First-principles data

Ba2ZnBi2 (Ibam, #72), +3% biaxial strain in the (010) plane, other dimensions held
functional: HSE06@PBE
remark: doubtful: the step to a band edge, which was taken from another method's bands, may not hold here
calculated band gap: 0.48 eV

MnCuAsBr (P3m1, #156), at 4 GPa
functional: LDA
mean density of states in a window of roughly ±0.2 eV centred on E_F: 0.336 states/eV per atom
Fermi velocity averaged over the Fermi surface: 3.441 10⁵ m/s
spin polarization ratio near the Fermi energy: 40.79 %
highest spin magnetic moment among all atomic sites: 3.998 Bohr magnetons

cubic SrF2 (Fm-3m), -1.2% biaxial strain in the (110) plane
functional: PBE+D3(BJ)
E_strain: 1.792 meV/atom
mean in-plane stress (negative in compression): -1.458 GPa

PdCoGeSi (P4mm, #99)
functional: SevenNet-l3i5 (machine-learned potential)
remark: doubtful: it relaxed to a cell whose proportions differ from the given one's by over 8%
G_Hill: 31.56 GPa
Young's modulus E in the Hill approximation: 87.70 GPa
VRH Poisson's ratio: 0.389
longitudinal wave velocity of the polycrystalline aggregate: 4.693 km s⁻¹
transverse elastic wave velocity in the polycrystal: 1.998 km s⁻¹
Debye temperature (elastic): 279.2 K

ThCr2Si2-type PrCo2Si2 (I4/mmm), -0.8% biaxial strain in the (001) plane
functional: PBE
remark: doubtful: the reference from which the result counts may be unsound
lattice strain Δd/d_0 of the (001) planes: -1.614 %

cubic LaAlO3 (Pm-3m), +1% biaxial strain in the (001) plane
functional: GW (G₀W₀@PBE)
calculated band gap: 4.52 eV
experiment: unstrained LaAlO3 (perovskite): band gap = 5.6 eV (d-state bandgap)

ordered Sn0.75Ge0.25O2 (Immm, #71)
functional: r2SCAN
calculated band gap: 1.72 eV

Pb3SSeTe (P3m1, #156)
functional: LDA
remark: doubtful: the gap is so narrow that the bands may be inverted
hole conductivity effective mass (directional harmonic mean): 0.089 mₑ